| Crystal | System | Method | Remark | gas-phase electronic energy term in the Gibbs free energy barrier ΔG‡ at 25 °C [kJ mol⁻¹] | Continuum solvation contribution to ΔG‡ at 25 °C [kJ mol⁻¹] | ΔZPE‡ at 25 °C [kJ mol⁻¹] | Thermal enthalpy contribution to ΔG‡ at 25 °C [kJ mol⁻¹] | −TΔS‡ at 25 °C [kJ mol⁻¹] |
|---|---|---|---|---|---|---|---|---|
| aqueous cleavage of the Si-O bond of Si(CH3)(OH)2-OSiH3 (a cluster model of a low-k organosilicate) by H2O2 (keeping its O-O bond) | 3 further explicit waters, etchant at 1 mol/L, associative path | ωB97M-V/SMD//B3LYP-D4 | this method missed its lab check | -34.3 | 67.0 | 10.7 | -5.3 | 63.6 |